Computed values

Sr2GeSe2S2 (Ama2), positive charge carriers (holes); r2SCAN + SOC; thermoelectric power at 900 K and a carrier density of 1e+18 cm⁻³ 760 μV K⁻¹; thermoelectric power at 900 K and a carrier density of 1e+19 cm⁻³ 562 μV K⁻¹; thermoelectric power at 900 K and a carrier density of 1e+20 cm⁻³ 364 μV K⁻¹; thermoelectric power at 900 K and a carrier density of 1e+21 cm⁻³ 172 μV K⁻¹
SrSnTa2O7 (I-4m2), positive charge carriers (holes); r2SCAN + SOC (remark: The undoped crystal's own electrons and holes change the coefficient by 10 μV/K or more up to 10¹⁸ per cm³ at 600 K and up to 10¹⁹ at 900 K, and the second set's often at heavier doping and lower temperature too. Those values, of which some even have their sign reversed, hang on the gap, and on giving electrons and holes the same relaxation time. r2SCAN usually makes a gap too narrow. HSE06 gives these bands a gap of 1.33 eV); thermoelectric power at 900 K and a carrier density of 1e+18 cm⁻³ -74 μV K⁻¹; thermoelectric power at 900 K and a carrier density of 1e+19 cm⁻³ 385 μV K⁻¹; thermoelectric power at 900 K and a carrier density of 1e+20 cm⁻³ 244 μV K⁻¹; thermoelectric power at 900 K and a carrier density of 1e+21 cm⁻³ 64 μV K⁻¹
NaMgAs (P4/nmm), positive charge carriers (holes); r2SCAN + SOC; thermoelectric power at 900 K and a carrier density of 1e+18 cm⁻³ 744 μV K⁻¹; thermoelectric power at 900 K and a carrier density of 1e+19 cm⁻³ 546 μV K⁻¹; thermoelectric power at 900 K and a carrier density of 1e+20 cm⁻³ 349 μV K⁻¹; thermoelectric power at 900 K and a carrier density of 1e+21 cm⁻³ 165 μV K⁻¹
calcium thiogallate (Cccm), electron carriers; r2SCAN + SOC; thermoelectric power at 900 K and a carrier density of 1e+18 cm⁻³ -662 μV K⁻¹; thermoelectric power at 900 K and a carrier density of 1e+19 cm⁻³ -464 μV K⁻¹; thermoelectric power at 900 K and a carrier density of 1e+20 cm⁻³ -271 μV K⁻¹; thermoelectric power at 900 K and a carrier density of 1e+21 cm⁻³ -102 μV K⁻¹
molybdomenite (lead selenite), positive charge carriers (holes); HSE06 + SOC; thermoelectric power at 900 K and a carrier density of 1e+18 cm⁻³ 717 μV K⁻¹; thermoelectric power at 900 K and a carrier density of 1e+19 cm⁻³ 519 μV K⁻¹; thermoelectric power at 900 K and a carrier density of 1e+20 cm⁻³ 322 μV K⁻¹; thermoelectric power at 900 K and a carrier density of 1e+21 cm⁻³ 138 μV K⁻¹
Mg2Al2Te2S3 (P-3m1), positive charge carriers (holes); r2SCAN + SOC; thermoelectric power at 900 K and a carrier density of 1e+18 cm⁻³ 564 μV K⁻¹; thermoelectric power at 900 K and a carrier density of 1e+19 cm⁻³ 367 μV K⁻¹; thermoelectric power at 900 K and a carrier density of 1e+20 cm⁻³ 182 μV K⁻¹; thermoelectric power at 900 K and a carrier density of 1e+21 cm⁻³ 68 μV K⁻¹
ZrSe5 (Cmcm), positive charge carriers (holes); r2SCAN + SOC (remark: The undoped crystal's own electrons and holes change the coefficient by 10 μV/K or more up to 10¹⁸ per cm³ at 300 K, up to 10¹⁹ at 600 K and up to 10²⁰ at 900 K, and the second set's often at heavier doping and lower temperature too. Those values, of which some even have their sign reversed, hang on the gap, and on giving electrons and holes the same relaxation time. r2SCAN usually makes a gap too narrow. HSE06 gives these bands a gap of 0.19 eV); thermoelectric power at 900 K and a carrier density of 1e+18 cm⁻³ -30 μV K⁻¹; thermoelectric power at 900 K and a carrier density of 1e+19 cm⁻³ 4 μV K⁻¹; thermoelectric power at 900 K and a carrier density of 1e+20 cm⁻³ 119 μV K⁻¹; thermoelectric power at 900 K and a carrier density of 1e+21 cm⁻³ 65 μV K⁻¹
Ca2CdAs2 (Cmc2_1), positive charge carriers (holes); r2SCAN + SOC; thermoelectric power at 900 K and a carrier density of 1e+18 cm⁻³ 630 μV K⁻¹; thermoelectric power at 900 K and a carrier density of 1e+19 cm⁻³ 433 μV K⁻¹; thermoelectric power at 900 K and a carrier density of 1e+20 cm⁻³ 248 μV K⁻¹; thermoelectric power at 900 K and a carrier density of 1e+21 cm⁻³ 112 μV K⁻¹